We ran harmonic transition-state theory on RPBE//rev-vdW-DF2 on the reaction IrF* + H* → Ir* + HF* on Ir(111) (remark: the saddle is only one stage's, and another may be higher; DFT didn't follow the whole path) and found that its log10 of the forward rate constant in s⁻¹ (200 °C, per site at unit coverages) is -3.7, its log10 of the forward rate constant in s⁻¹ (300 °C, per site at unit coverages) is -0.8, its log10 of the forward rate constant in s⁻¹ (400 °C, per site at unit coverages) is 1.2 and its log10 of the backward rate constant in s⁻¹ (300 °C, per site at unit coverages) is 9.9.
We ran one-shot HSE06 on r2SCAN+rVV10 orbitals and geometries on an unsupported (112) nanosheet comprising 8 cationic layers of t-Hf0.5Zr0.5O2 (P42/nmc) (indices defined for lattice constants 3.6, 3.6, 5.2 Å, hafnium and zirconium occupying alternate planes, double-sided adsorption with 1 HF per side in a 37 Å² cell) (remark: not checked against measurements) and found that its energy of the crystal that it was cut from relative to the bulk monoclinic (P21/c) phase is 125.9 meV per cation.